Compound	System	Theory	d<sub>min</sub>(Mn-Mo) [angstrom]	Bader charge on the manganese solute [e]	Δδ<sub>n</sub> (normal expansion, relative to clean GB) [angstrom]
Mn at the Σ11 (113)[1-10] symmetric tilt grain boundary in bcc Mo	substituting for Mo, 3.04 solute atoms per nm²	r²SCAN	2.39	-0.16	-0.14